{"compound": "zinc-blende SiC", "system": "Nb at the C position (Nb(C)), defect charge +1, Nb in a relaxed off-site position, scattering by free carriers excluded, 1e20 defects per cm³", "method": "r²SCAN + T-matrix and Boltzmann transport", "remark": "this method missed its lab check on dopants that give free carriers; the defect's scattering is probably a little low", "average defect scattering rate of 2 THz phonons from the force-constant difference alone [ns⁻¹]": 0.34, "average defect scattering rate of 3 THz phonons from the force-constant difference alone [ns⁻¹]": 2.2, "average defect scattering rate of 4 THz phonons from the force-constant difference alone [ns⁻¹]": 11, "average defect scattering rate of 6 THz phonons from the force-constant difference alone [ns⁻¹]": 240, "average defect scattering rate of 8 THz phonons from the force-constant difference alone [ns⁻¹]": 190, "average defect scattering rate of 12 THz phonons from the force-constant difference alone [ns⁻¹]": 140}